Q: What does r2SCAN give for Ti$_4$TaC$_5$(001) surface (space group I4/m) (8.7 Å slab)?
A: The density of states N(E) averaged over approximately E$_F$ ± 0.2 eV is 0.196 states/eV per atom.